hydroxylated (101) surface of α-cristobalite SiO2, 4.9 OH nm⁻², all single silanols, reaction O-AlEt2* + O3 → O-AlEt(OOOEt)* (oxidant's insertion; following O-H* + AlEt3 → O-AlEt2* + C2H6; the grafted Al is bonded to one O and one OH of the surface), 1.63 nm² cell / rev-vdW-DF2//r2SCAN+rVV10 (remark: not checked against measurements; an electron probably moves on adsorption; the surface has already gained unpaired spins) / ΔE_ads before reaction (negative if bound) -1.25 eV
Ge(110):H (1 H per top Ge), etch step (*Ge)(*GeH)2Ge• + BCl3(g) → (*Ge)(*GeH)2GeCl + BCl2(g) (the dangling bond taking Cl from BCl3), 1.36 nm² cell / rev-vdW-DF2//r2SCAN+rVV10 (remark: not checked against measurements) / energy of adsorption before reaction (negative = favourable) -0.32 eV / reaction energy from separated reactants to separated products 1.36 eV
H-covered Si(111), reaction Si(SiH3)4(g) + H* → Si(SiH3)3* + SiH4(g) (exchange with a surface group; the two bonds swap partners) at a surface Si atom, 1.15 nm² cell / r2SCAN+rVV10 (remark: not checked against measurements) / ΔE_ads before reaction (negative if bound) -0.33 eV / reaction energy from separated reactants to separated products -0.38 eV / energy of reaction from isolated reactants to adsorbed products, before any product desorbs -0.46 eV / desorption energy of the volatile product 0.08 eV